Computed values

compound  system  functional  calculated VBM–CBM gap [eV]
BiSbTe₃  2D form  LDA  0.75